Computed values

perovskite NO2SrTa by MACE-MPA-0 (machine-learned potential) → V/N 13 A^3/atom
orthorhombic Cu5Pt (Cmmm, no. 65), +2% [001] uniaxial strain by MEAM (force field) → V/N 12 A^3/atom
trigonal C6HfSi5 (P3m1, no. 156) by LDA → V/N 11 A^3/atom
orthorhombic Gd5Ir2Zn4 (Pbam, no. 55) by PBE+U → V/N 23 A^3/atom
β-germanium nitride, initial structure: P63 by GGA-PBE → V/N 13 A^3/atom
rhombohedral ordered AlTe0.5Se0.5 (R3m, no. 160) by PBE+D3 → V/N 28 A^3/atom
tetragonal O6Pb2SnTi (P4mm, no. 99) by GGA-PBEsol → V/N 13 A^3/atom
HfZrN2 (P4/mmm) by r2SCAN+rVV10 → V/N 12 A^3/atom